Calculated properties

hexagonal gallium monophosphide, (10-10) face, 13.4 Å film
functional: DFT (LDA)
ionization potential: 5.39 eV
measured: GaP (F-43m): ionisation energy = 6 eV (approximate)

Bi3Sb3Se4Te5, neutral Se_Te (site 5 of 5) in a sheet, 30-atom cell
functional: DFT-PBE
remark: doubtful
ionization potential: 5.21 eV

ordered Hf0.5Zr0.5O2 (Pmmn, orthorhombic), (0 1 0) face, 7.2 Å film
functional: DFT-PBEsol
ionization potential: 6.00 eV

Bi3SbS2Te4 (Cm), sheet, 1 layer
functional: PBEsol+D3(BJ)
remark: doubtful
ionization potential: 5.16 eV

ordered GaTe0.5Se0.5 (P6_3mc, hexagonal), sheet, 2 layers
functional: r2SCAN+D3(BJ)
remark: doubtful
ionization potential: 5.73 eV

silver indium disulfide (R-3m, rhombohedral), (11-20) face, 7.6 Å film
functional: DFT (LDA)
ionization potential: 6.62 eV

Si2N2O, (110) film, about 9 Å thick, with Sb for the outermost N
functional: DFT-PBE
ionization potential: 4.94 eV

CuPt-ordered In0.5Ga0.5Sb (R3m, rhombohedral), (11-20) face, 9.1 Å film
functional: DFT-PBE
ionization potential: 4.57 eV

In3Ga3S2Se4 (Cm, monoclinic), sheet, 2 layers
functional: PBEsol+D3(BJ)
remark: doubtful
ionization potential: 5.34 eV

w-boron nitride (P6_3mc, hexagonal), (10-10) face, 13.2 Å film
functional: WC
ionization potential: 6.46 eV

SnSi3C2Ge2 (P3m1), (11-20) surface, 3.6 Å film
functional: DFT-PBE
ionization potential: 4.67 eV

KAg2SbTe4 (I-42m, tetragonal), (1 0 0) face, 7.3 Å film
functional: RPBE
ionization potential: 3.97 eV

trirutile-type magnesium ditantalate, (0 0 1) face, 13.9 Å film
functional: DFT-PBE
ionization potential: 7.47 eV

ordered Mg0.75Zn0.25O (R-3m, rhombohedral), (11-20) face, 6.0 Å film
functional: HSE06+D3(BJ)-ATM
ionization potential: 5.70 eV

GaAlO3 (R3c, rhombohedral), (11-20) face, 9.8 Å film
functional: PBE+D3(BJ)
ionization potential: 7.06 eV

ordered SnSe1.25S0.75 (Cm, monoclinic), sheet, 2 layers
functional: r2SCAN+D3(BJ)-ATM
remark: doubtful
ionization potential: 6.36 eV

ordered Sc0.5Al0.5N (P3m1, trigonal), (11-20) face, 5.0 Å film
functional: WC
ionization potential: 4.13 eV

ferroelectric LiNbO3 (R3c), (11-20) surface, 7.7 Å film
functional: WC
ionization potential: 7.06 eV

InGaAlAs3, (11-20) film, about 8 Å thick (on the ordered crystal's own axes), with Sb for the outermost As
functional: HSE06@PBE
ionization potential: 5.31 eV

KO3Cl phase II, (11-20) face, 11.4 Å film
functional: HSE06@PBE
ionization potential: 7.51 eV

zirconium oxide (P4_2/nmc, tetragonal), (1 0 0) face, 3.6 Å film
functional: vdW-DF-cx
ionization potential: 6.23 eV

ilmenite zinc tin trioxide, (0001) face, 9.5 Å film
functional: DFT-PBE
ionization potential: 6.89 eV

molybdenum sulfoselenide (C2/m, monoclinic), sheet, 2 layers
functional: PBE+D3(BJ)
ionization potential: 5.20 eV

MgZnO2 (Pmn21), (100) surface, 8.2 Å film
functional: HSE06@PBE
ionization potential: 7.21 eV